Within RPBE//r2SCAN+rVV10, the reaction Hf* + NbCl5(g) → [1 Nb in Hf's place, with 1 Cl adsorbed]* + HfCl4(g) at a top Hf atom (originally bonded to 5 O) on clean surface of amorphous HfO2 (1.19 nm² cell) (remark: not checked against measurements; one patch of a glass that a learned potential made) is found to have a reaction energy of the conversion of -1.26 eV.
Within HSE06-D3(BJ)//r2SCAN+rVV10, the reaction Mg* + HfCl4(g) → [1 Hf in Mg's place, with 2 Cl adsorbed]* + MgCl2(g) at a top Mg atom (originally bonded to 5 O) on adsorbate-free MgO(100) (1.41 nm² cell) (remark: not checked against measurements) is found to have a reaction energy of the conversion of -1.35 eV.
The reaction Al* + SiBr4(g) → [1 Si in Al's place, with 1 Br adsorbed]* + AlBr3(g) at a top Al atom (originally bonded to 3 O) on bare α-Al2O3(0001) (1.37 nm² cell) was studied in r2SCAN+rVV10 (remark: not checked against measurements), where its reaction energy of the conversion equals -1.90 eV.
Within r2SCAN+rVV10, the reaction Ga* + B(CH3)3(g) → [1 B in Ga's place]* + Ga(CH3)3(g) at a top Ga atom (originally bonded to 3 O) on bare β-Ga2O3(010) (1.37 nm² cell) (remark: not checked against measurements; the surface is metastable, as it has a lower form) is found to have a reaction energy of the conversion of -0.87 eV.
The reaction Zn* + ZrCl4(g) → [1 Zr in Zn's place, with 2 Cl adsorbed]* + ZnCl2(g) at a top Zn atom (originally bonded to 3 O) on clean (10-10)-oriented slab of wurtzite ZnO (1.34 nm² cell) was studied in HSE06-D3(BJ)//r2SCAN+rVV10 (remark: not checked against measurements), where its reaction energy of the conversion equals -3.01 eV.
The reaction In* + BBr3(g) → [1 B in In's place]* + InBr3(g) at a top In atom (originally bonded to 5 O) on clean In2O3(111) surface of the bixbyite phase (1.78 nm² cell) was studied in HSE06-D3(BJ)//r2SCAN+rVV10 (remark: not checked against measurements), where its reaction energy of the conversion equals -1.01 eV.
Within RPBE//r2SCAN+rVV10, the reaction Ti* + 2 AlCl3(g) → [2 Al in Ti's place, with 2 Cl adsorbed]* + TiCl4(g) at a top Ti atom (originally bonded to 5 O) on adsorbate-free rutile-type TiO2(110) (1.15 nm² cell) (remark: not checked against measurements; sensitive to the slab's thickness; the new atom lies far from the old one's site) is found to have a reaction energy of the conversion of -2.37 eV.
Within r2SCAN+rVV10, the reaction Ni* + BBr3(g) → [1 B in Ni's place, with 1 Br adsorbed]* + NiBr2(g) at a top Ni atom (originally bonded to 5 O) on adsorbate-free NiO(100) (1.38 nm² cell) (remark: not checked against measurements) is found to have a reaction energy of the conversion of -0.49 eV.